Task: estimate the B3LYP-D4/C-PCM result for the first transition state in the aqueous oxidation of the Si-Ge bond of SiH3-GeH3 (a cluster model of SiGe) by H2O2 with F⁻ (3 further explicit waters, etchant at 1 mol/L, its parts already together, multistep oxidation; at this point: Si-O forms and 2 H transfers).
Answer: distance between the central Si and the leaving Ge 2.389 Å, magnitude of the imaginary wavenumber 158 1/cm, internuclear distance of the nascent Si–O bond 2.260 Å and attack angle relative to the bond to the leaving group 88 degrees

Q: What does r2SCAN+rVV10//rev-vdW-DF2 give for ScCp3 adsorbed on Al/Sc-terminated Al3Sc(111) precovered with 10.3 Sc per nm² (2.03 nm² cell) (remark: the same calculation in rev-vdW-DF2 missed its lab check on clean surfaces; may include the slab's own magnetism; an adsorbed state may be short-lived; it may split as it lands; it binds differently on the clean surface)?
A: The shift in adsorption energy vs. the clean surface (positive if weaker) is -2.76 eV.

Q: What does DD-RSH-CAM give for a Se dopant on an O site in ferroelectric LiNbO3 (R3c) (remark: a less sure level)?
A: The (+4/+2) thermodynamic transition level above the valence band edge is 3.24 eV, the (+4/+2) thermodynamic transition level below the conduction band edge is 2.95 eV, the (+2/0) thermodynamic transition level above the valence band edge is 3.72 eV and the (+2/0) thermodynamic transition level below the conduction band edge is 2.48 eV.

Task: estimate the RPBE on r2SCAN geometries result for a Fe dopant on an O site in Ir1 O2 (P4_2/mnm) (remark: not checked against measurements).
Answer: Fe impurity formation energy, referenced to bulk Fe and O2 3.87 eV

Q: What does PBEsol ΔSCF on r2SCAN+rVV10 geometries give for a C atom (in C2H6N; bonded to 3 H and N; C-N 1.45 Å; one of 2 alike) of reacted Sn(NMe2)4 (split into C4H12N2Sn (on Al and N), C2H6N (on Al and N) and C2H6N (on Al)) on clean AlN(10-10) (0.59 nm⁻² coverage) (remark: not checked against measurements; other products may be lower)?
A: The C 1s core-level shift relative to C bonded to 3 H and N in gas-phase Sn(NMe2)4 is -0.43 eV.

Task: estimate the HSE06 (partly with r2SCAN force constants) + T-matrix result for a Na dopant on an In site in cubic In2O3 (In site with C2 symmetry, charge state -2) (remark: not checked against measurements; the defect's scattering is probably a little low; a charged defect's resonance can depend on the cell's size; the change in the bonds probably reaches beyond the atoms calculated).
Answer: lowest phonon scattering resonance frequency (sharp or broad) from phase-shift analysis 4.8 THz

Task: estimate the PBEsol on HSE06 geometries result for C on O's site next to Ta on Hf's site in HfZrO4 (Pc) (polar orthorhombic phase, Hf and Zr in alternate (001) planes, charge 0, spin 1/2, on the O site with 2 Hf and 1 Zr at a mean 2.11 Å, about C1 symmetry, nucleus: Ta with 1 C at 1.97 Å and 6 O at 2.04 to 2.26 Å, part of the defect, 1.97 Å from the atom with the most spin) (remark: transition-metal guests' couplings missed their lab check; this charge is never the stable one; much of the isotropic part may be the PAW potential's error; the PAW potential made test molecules' isotropic parts too large; the orbital term is left out, and may be large; the isotropic part lacks core polarization).
Answer: isotropic part a_iso of the ¹⁸¹Ta hyperfine tensor -59.3 MHz

Task: estimate the DFT (PBEsol) result for a perovskite superlattice with SrTiO3 and CaTiO3 layered parallel to the (110) plane (1 and 3 cation planes in turn, stress-free, space group Pcc2, pseudocubic axes a ≤ b) (remark: the same calculation in r2SCAN+rVV10 missed its lab check; the cell is polar, so this may be a frozen ferroelectric's response; omits the quantum motion that keeps real SrTiO3 non-polar).
Answer: wavenumber of the soft transverse optical phonon polarised along a 74 1/cm, soft-mode wavenumber along b 74 1/cm, ω_soft (E ∥ c) 95 1/cm, soft-mode fraction of the ionic dielectric constant along a 0.23, soft-mode share of the b-axis lattice permittivity 0.23 and relative weight of the soft mode in the phonon part of the permittivity (E ∥ c) 0.38

Q: What does hybrid DFT (HSE06) give for a Si dangling bond (backed by two Si and one Ge, a model of the Pb1 centre) near the interface of SiO2 on Si0.75Ge0.25(001) strained to the silicon lattice (1.0 Å into the Si0.75Ge0.25 from interface 1, total charge 0, reaction: Si-F + H2O → Si-OH + HF) (remark: one path at one site in one model; a higher saddle may be missing; not checked against measurements)?
A: The ETS − [E(neutral passivated site) + E(H2O, gas)] is 1.42 eV.

Task: estimate the optB86b-vdW on r2SCAN geometries result for a K dopant on a Si site in Ni1 Si1 (Pnma) (element-rich limits at μi = μi(pure element) or where a vacancy formation energy reaches zero, other compounds neglected) (remark: not checked against measurements).
Answer: defect formation energy of dissolved K, Ni-rich chemical potentials, bulk K reference 3.30 eV and defect formation energy of dissolved K, Si-rich chemical potentials, bulk K reference 4.28 eV

Q: What does ωB97X-D3(BJ) give for gaseous Fe(cod)⁺ (quartet, cation of: (1,5-cyclooctadiene)iron)?
A: The net Hirshfeld charge on the Fe atom is 0.48 e, the q_Hirsh(1,5-COD) is 0.52 e, the Hirshfeld spin population on the Fe atom is 2.98 and the Hirshfeld spin population on the 1,5-cyclooctadiene ligand is 0.02.

Q: What does HSE06 on r2SCAN+rVV10 geometries give for polar orthorhombic Hf0.5Zr0.5O2 (space group 29) with cation-site Sr at 3.12% and compensating O vacancies on 1.56% of the O sublattice (film orientation (111), biaxial strain -1%, one Zr16Hf15SrO63 SQS, switching path: uniform, via Pbcm, oxygen through the cation planes) (remark: not checked against measurements)?
A: The ΔEsw (switching barrier) is 168.3 meV per formula unit.

Q: What does DFT (r2SCAN) give for the 24 non-hydroxyl O atoms (those within 4 Å of the defect) at an O vacancy holding two H (charge +2; as one H on metal and a hydroxyl; the missing O was bonded to 1 In and 2 Ga; nearest metals Ga at 1.8 Å, Ga at 2.0 Å, In at 2.6 Å, In at 3.3 Å and In at 3.3 Å) in amorphous oxide of In and Ga in the atomic ratio 2:1 (remark: not checked against measurements; a learned potential made the glass; includes a lasting rearrangement of the glass; without the cell's charged background, about 0.2 eV higher per unit of positive charge)?
A: The average initial-state O 1s core-level binding energy shift relative to the same atoms in the defect-free structure is 0.16 eV.

Q: What does r2SCAN on r2SCAN+rVV10 geometries give for an F atom (in F5W; bonded to W) of the adsorbed product of the step O-H* + WF6 → O-WF5* + HF on hydroxylated wurtzite ZnO(10-10) slab with surface densities of 3.0 terminal OH, 3.0 bridging OH and 3.0 H2O per nm² (0.75 nm⁻² coverage) (remark: the product may have lower forms)?
A: The initial-state Bader charge of F (no core hole) is -0.63 e.

Task: estimate the DFT (r2SCAN) result for an In atom (bonded to 5 O; 2.80 Å from the defect) at an O vacancy holding two H (charge 0; as two H on metals; the missing O was bonded to 4 In; nearest metals In at 2.2 Å, In at 2.3 Å, In at 2.4 Å, In at 2.8 Å and Zn at 3.0 Å) in amorphous In-Ga-Zn-O (In:Ga:Zn = 2:1:3) (remark: such values missed their lab check, which had only other elements; a learned potential made the glass; the sign means little, as η is near 1).
Answer: ¹¹⁵In C_Q -347 MHz and EFG tensor asymmetry 0.91

Task: estimate the HSE06-D3//r2SCAN+rVV10 result for O2 adsorbed on hydroxylated tetragonal SrTiO3(001), SrO-terminated, with 3.3 OH bridging two Sr and 3.3 lattice OH per nm² (0.83 intact molecules per nm²) (remark: not checked against measurements; the real surface's reconstruction is left out; the surface is metastable, as it has a lower form).
Answer: energy of adsorption, negative when adsorption is favorable -0.16 eV

Task: estimate the rev-vdW-DF2//r2SCAN+rVV10 result for the reaction Si-H* + Ta(OEt)5 → Si-Ta(OEt)4* + EtOH (ligand exchange on a hydrogen-ended surface) on H/Si(100)-(2×1) with one H at each end of every dimer (1.18 nm² surface cell) (remark: not checked against measurements).
Answer: E_ads before reaction (negative = bound) -0.82 eV, E_rxn (non-interacting reactants to non-interacting products) 0.32 eV, reaction energy from isolated reactants to adsorbed products (before desorption) -0.17 eV and ΔE_des (gaseous product) 0.49 eV

Task: estimate the ωB97M-V/C-PCM//B3LYP-D4 result for the Si–H bond-breaking reaction of silicon with HF in aqueous media (cluster model: Si(SiH3)3–H) (6 additional explicit water molecules, 1 M etchant, associative mechanism) (remark: this method missed its lab check; in ωB97M-V/SMD it lies below a neighboring minimum, so is no barrier from that side).
Answer: Gibbs free energy of the first transition state (Si-F bond formation and 2 H transfers) relative to the separated reactants at 25 °C 85.7 kJ mol⁻¹

Task: estimate the PBEsol ΔSCF on r2SCAN+rVV10 geometries result for a C atom (bonded to 2 H, O and C) of intact adsorbed EtOH on clean Ta(110) surface (0.81 nm⁻² coverage) (remark: at best metastable, as a reacted form is lower).
Answer: C 1s core-level binding energy relative to EF (calibrated against one experimental peak) 286.48 eV

Q: What does DFT (r2SCAN) give for lanthanum-doped cubic SrTiO3 (space group Pm-3m), 6.25% Sr-site substitution, 1.0×10²¹ cm⁻³ (periodic dopants in charge state q = 0, undoped lattice parameters from r2SCAN, w/o SOC) (remark: not checked against measurements; forms that distort the whole host were lower)?
A: The Fermi level position above the CBM (pristine host, same electron density, compensating jellium) is 0.153 eV.

Task: estimate the DFT (r2SCAN) result for MgZnO2 in space group Pmc2₁ doped to 2.6×10²¹ cm⁻³ with Nb on the Zn sublattice (12.5% of sites) (chemically ordered alloy, supercell of neutral dopants, lattice constants from undoped r2SCAN, m dopant site, SOC not included) (remark: not checked against measurements; the host is distorted throughout the cell; another form is close in energy, and other methods may prefer it).
Answer: energy shift of the top of the valence band on doping, with the cores of the host atoms lined up -0.204 eV, valence-band-edge spectral weight after doping 64 %, Nb character at the top of the valence band 0.3 % and VBM spin splitting (minority − majority) 0.006 eV

Task: estimate the PBEsol ΔSCF on r2SCAN geometries result for the O-O pair (O_N–O_N) in h-BN (P6_3/mmc) (at the measured lattice, charge 0, atom: O with 2 B at 1.38 Å, part of the defect) (remark: such values missed their lab check).
Answer: ΔEB(O 1s) relative to O_N (q = +1) -3.68 eV

Q: What does r2SCAN with a full core hole give for an O atom (neighbours Ga at 1.80 Å (which has 4 O), Ga at 1.91 Å (5 O), In at 2.18 Å (5 O); 1.93 Å from the defect) at an O vacancy (charge +2; the missing O was bonded to 1 In, 2 Ga and 1 Zn; nearest metals Ga at 2.1 Å, In at 2.2 Å, Ga at 2.3 Å, Zn at 2.4 Å and Ga at 3.6 Å) in a-InGaZnO4 model prepared by cooling at 270 K/ps (spectrum broadened by 1 eV, photon energies calibrated using the experimental ZnO peak) (remark: not checked against measurements; a learned potential made the glass)?
A: The absorption cross-section at the only O K-edge peak is 1.16 Mb.

Q: What does DFT (r2SCAN) give for an O atom (bonded to 2 Ga and 1 Zn; 3.01 Å from the defect) at an O vacancy (charge 0; the missing O was bonded to 2 In, 1 Ga and 1 Zn; nearest metals Zn at 1.7 Å, In at 2.1 Å, In at 2.1 Å, Ga at 2.5 Å and In at 3.3 Å) in amorphous In-Ga-Zn-O (In:Ga:Zn = 1:2:1) (remark: such values missed their lab check; a learned potential made the glass)?
A: The ¹⁷O quadrupole coupling C_Q (eQV_zz/h) is 6.07 MHz and the EFG tensor asymmetry is 0.51.